First-principles data

Compound; Space group; System; Theory; Calculated smallest valence-to-conduction band gap at the same k-point [eV]
monoclinic Cl7Hg4I; Pm, #6; -; HSE06@PBE; 1.633
tetragonal O6SnSr2Zr; P4/mmm, #123; at 9 gigapascals; GW (G0W0@PBE); 4.880